DFT results

| formula | symmetry | case | method | result |
|---|---|---|---|---|
| monoclinic Ga<sub>3</sub>AlO<sub>6</sub> | Cm, monoclinic | -1.6% biaxial strain parallel to (001) | GFN1-xTB (tight binding) | average volume per atom 11 Å^3/atom |
| monoclinic Sn<sub>4</sub>S<sub>2</sub>TeSe | Pm, monoclinic | under 3 GPa pressure | DFT-PBEsol | a-axis lattice constant 4.347 Å; b 4.074 Å; lattice constant c 11.13 Å; crystal density 6.283 g/cm^3; mean NN distance 2.670 Å; shortest Se–neighbor distance in the first coordination shell 2.756 Å |
| Cu12AlZnBi2 | P-6m2 | -1.6% uniaxial strain along [11-20] | PET-MAD-S 1.6 (machine-learned potential) | average volume per atom 14 Å^3/atom |
| tetragonal HfTiO<sub>4</sub> | I-4m2, tetragonal | -2.4% biaxial strain parallel to (001) | DFT-PBEsol | ΔE vs. the undeformed cell 12.94 meV/atom; mean biaxial stress (tension positive) -6.662 GPa |